Simulation summary

the gas-phase reaction PH2Et → PH + C2H6 | ωB97M(2)//PBE0-D3(BJ) (remark: not checked against measurements) | reaction enthalpy at 298 K 194.0 kJ/mol
gas-phase reaction GeH3(OiPr) → GeH4 + Me2CO | ωB97M(2)//PBE0-D3(BJ) (remark: not checked against measurements) | reaction enthalpy at 298 K 66.0 kJ/mol
gas-phase reaction Ta(NtBu)(NEt2)3 + H2O → Ta(NtBu)(NEt2)2(OH) + HNEt2 | PBE0-D3(BJ) (remark: not checked against measurements) | reaction enthalpy at 298 K -47.3 kJ/mol | reaction entropy at 298 K and 1 bar 47 J/(mol K)
gas-phase reaction AlH(CH3)Cl → Al(CH3)Cl + H | rev-vdW-DF2//PBE0-D3(BJ) (remark: not checked against measurements) | reaction enthalpy at 298 K 340.1 kJ/mol
gas-phase reaction GaMe2(iBu) → GaHMe2 + Me2C=CH2 | PBE0-D3(BJ) (remark: not checked against measurements) | reaction enthalpy at 298 K 102.0 kJ/mol | reaction entropy at 298 K and 1 bar 155 J/(mol K)
gas-phase reaction WCl3 → WCl2 + Cl | PBE0-D3(BJ) (remark: a ground state's spin is unsure) | reaction enthalpy at 298 K 428.2 kJ/mol | reaction entropy at 298 K and 1 bar 135 J/(mol K)
gas-phase reaction ZnHI → Zn + HI | ωB97M-V//PBE0-D3(BJ) (remark: not checked against measurements) | reaction enthalpy at 298 K 131.7 kJ/mol | Gibbs energy of reaction at 298 K and 1 bar 101 kJ/mol | Gibbs energy of reaction at 500 K and 1 bar 80 kJ/mol | Gibbs energy of reaction at 700 K and 1 bar 60 kJ/mol
gas-phase ligand exchange between Hf(CH3O)4 and Al(CH3)3 to form Hf(CH3O)3(CH3) and Al(CH3O)(CH3)2 | CCSD(T)//ωB97X-D3(BJ) (remark: not checked against measurements) | reaction enthalpy at 298 K 23.3 kJ/mol
protonolysis reaction MoF6 + CH3CH(CH3)OH → Mo(CH3CH(CH3)O)F5 + HF in the gas phase | CCSD(T)//ωB97X-D3(BJ) (remark: the same calculation in ωB97M-V missed its lab check on transition metals' reaction enthalpies) | reaction enthalpy at 298 K -57.3 kJ/mol
gas-phase reaction Al(CH3CH(CH2)CH3)2(N(CH3)2) → Al(CH3CH(CH2)CH3)(N(CH3)2) + CH3CH(CH2)CH3 | r2SCAN-D4//PBE0-D3(BJ) (remark: not checked against measurements) | reaction enthalpy at 298 K 300.2 kJ/mol
oxidative addition (OA) of gaseous CH4 to gaseous Ir(acac)(CO)2 giving gaseous IrH(acac)(CH3)(CO)2, acac: acetylacetonate | ωB97M-V//ωB97X-D3(BJ) (remark: this method missed its lab check on transition metals' reaction enthalpies; a species has a lower, rearranged form) | reaction enthalpy at 298 K 50.3 kJ/mol | Gibbs energy of reaction at 100 °C and 1 bar 98.2 kJ/mol | Gibbs energy of reaction at 200 °C and 1 bar 111.5 kJ/mol | Gibbs energy of reaction at 300 °C and 1 bar 124.7 kJ/mol | Gibbs energy of reaction at 400 °C and 1 bar 137.7 kJ/mol
gas-phase reaction Rh(CH2CHCHCH2)Cp → Rh(CH2CHCHCH2) + Cp | ωB97M-V//PBE0-D3(BJ) (remark: not checked against measurements; unsure, as CCSD(T) disagrees) | reaction enthalpy at 298 K 422.1 kJ/mol
gas-phase reaction Ga(NEt2)3 + H2O → Ga(NEt2)2(OH) + HNEt2 | ωB97M-V//PBE0-D3(BJ) (remark: not checked against measurements) | reaction enthalpy at 298 K -23.5 kJ/mol | Gibbs energy of reaction at 298 K and 1 bar -37 kJ/mol | Gibbs energy of reaction at 500 K and 1 bar -48 kJ/mol | Gibbs energy of reaction at 700 K and 1 bar -59 kJ/mol
gas-phase reaction SiH3OCH(CH2N(CH3)2)(CH3) → SiH3OC(CH2)(CH3) + HN(CH3)2 | PBE0-D3(BJ) (remark: not checked against measurements) | reaction enthalpy at 298 K 75.0 kJ/mol | reaction entropy at 298 K and 1 bar 193 J/(mol K)
the gas-phase reaction Al(CH3CH(CH3)O)(CH3)2 + cyclo[NHSiH2NHSiH2] → Al(NHSiH2NHSiH2OCH(CH3)2)(CH3)2, second reactant: a molecular model of a silazane ring of two Si; surface modeled: silicon nitride | PBE0-D3(BJ)//ωB97X-D3(BJ) (remark: not checked against measurements; the new group bends back onto the metal, which a surface may not allow; a structure keeps a stray imaginary mode; the bond is only partly broken in the product) | reaction enthalpy at 298 K -170.5 kJ/mol
gas-phase reaction vtms → Si(CH2)(CH3)(CHCH2) + CH4, vtms: vinyltrimethylsilane, SiC5H12 | ωB97M(2)//PBE0-D3(BJ) (remark: not checked against measurements) | reaction enthalpy at 298 K 206.0 kJ/mol
vapor-phase NH3 addition to MoO2Br2 producing MoO(NH2)(OH)Br2 | PBE0-D3(BJ)//ωB97X-D3(BJ) (remark: not checked against measurements) | reaction enthalpy at 298 K 18.6 kJ/mol
gas-phase ligand exchange between NbBr5 and BH3 to form NbHBr4 and BH2Br | PW6B95-D3(BJ)//ωB97X-D3(BJ) (remark: not checked against measurements) | reaction enthalpy at 298 K 11.4 kJ/mol
gas-phase reaction Sc(OtBu)3 + NH3 → Sc(NH2)(OtBu)2 + tBuOH | CCSD(T)//PBE0-D3(BJ) (remark: not checked against measurements) | reaction enthalpy at 298 K 81.2 kJ/mol
gas-phase ligand exchange between CuCl and AlI3 to form CuI and AlClI2 | CCSD(T)//ωB97X-D3(BJ) (remark: not checked against measurements) | reaction enthalpy at 298 K -50.6 kJ/mol
protonolysis reaction NbF5 + CH3CH(CH3)OH → Nb(CH3CH(CH3)O)F4 + HF in the gas phase | PW6B95-D3(BJ)//ωB97X-D3(BJ) (remark: the same calculation in ωB97M-V missed its lab check on transition metals' reaction enthalpies) | reaction enthalpy at 298 K -7.4 kJ/mol
the gas-phase ligand exchange TaI5 + Al(C2H5)3 → Ta(C2H5)I4 + Al(C2H5)2I | CCSD(T)//ωB97X-D3(BJ) (remark: not checked against measurements) | reaction enthalpy at 298 K -53.1 kJ/mol
abstraction VCl4(g) + H(g) → VCl3(g) + HCl(g) | ωB97M-V//ωB97X-D3(BJ) (remark: this method missed its lab check on transition metals' reaction enthalpies) | reaction enthalpy at 298 K -163.1 kJ/mol | Gibbs energy of reaction at 100 °C and 1 bar -180.4 kJ/mol | Gibbs energy of reaction at 200 °C and 1 bar -184.7 kJ/mol | Gibbs energy of reaction at 300 °C and 1 bar -188.6 kJ/mol | Gibbs energy of reaction at 400 °C and 1 bar -192.3 kJ/mol
gas-phase reaction MoCl5 + SiF(OSiH3)3 → MoCl4F + SiCl(OSiH3)3, second reactant: a molecular model of a fluoride; surface modeled: silica | ωB97M-V//ωB97X-D3(BJ) (remark: not checked against measurements) | reaction enthalpy at 298 K 33.7 kJ/mol | Gibbs energy of reaction at 100 °C and 1 bar 27.4 kJ/mol | Gibbs energy of reaction at 200 °C and 1 bar 26.0 kJ/mol | Gibbs energy of reaction at 300 °C and 1 bar 24.7 kJ/mol | Gibbs energy of reaction at 400 °C and 1 bar 23.5 kJ/mol
gas-phase reaction AlBr3 + H2O → AlBr2(OH) + HBr | PBE0-D3(BJ) (remark: not checked against measurements) | reaction enthalpy at 298 K 22.7 kJ/mol | reaction entropy at 298 K and 1 bar 11 J/(mol K)
gas-phase ligand exchange between RhCl3 and Si2H6 to form RhHCl2 and SiH3SiH2Cl | PW6B95-D3(BJ)//ωB97X-D3(BJ) (remark: not checked against measurements; a ground state's spin is unsure) | reaction enthalpy at 298 K -101.6 kJ/mol
gas-phase reaction BiH2(OiPr) → BiH2(OH) + propene | PBE0-D3(BJ) (remark: not checked against measurements) | reaction enthalpy at 298 K 72.7 kJ/mol | reaction entropy at 298 K and 1 bar 170 J/(mol K)
gas-phase reaction MoH2Cp2 → MoH2Cp + Cp | ωB97M-V//PBE0-D3(BJ) (remark: not checked against measurements; unsure, as CCSD(T) disagrees; a ground state's spin is unsure) | reaction enthalpy at 298 K 484.7 kJ/mol
protonolysis reaction TiCl4 + (CH3)2NNH2 → Ti(CH3N(CH3)NH)Cl3 + HCl in the gas phase | PW6B95-D3(BJ)//ωB97X-D3(BJ) (remark: the same calculation in ωB97M-V missed its lab check on transition metals' reaction enthalpies) | reaction enthalpy at 298 K -9.6 kJ/mol
the gas-phase reaction Al(dmap)Cl2 → AlCl2 + dmap, dmap: 1-dimethylamino-2-propoxide | optB88-vdW//PBE0-D3(BJ) (remark: not checked against measurements) | reaction enthalpy at 298 K 527.1 kJ/mol
the gas-phase oxidative addition RhCp + Si2H6 → Rh(SiH3)2Cp | PBE0-D3(BJ)//ωB97X-D3(BJ) (remark: the same calculation in ωB97M-V missed its lab check on transition metals' reaction enthalpies) | reaction enthalpy at 298 K -212.0 kJ/mol
the gas-phase oxidative addition Rh(EtCp) + Si2H6 → Rh(EtCp)(SiH3)2 | PW6B95-D3(BJ)//ωB97X-D3(BJ) (remark: the same calculation in ωB97M-V missed its lab check on transition metals' reaction enthalpies; a species has a lower, rearranged form) | reaction enthalpy at 298 K -221.1 kJ/mol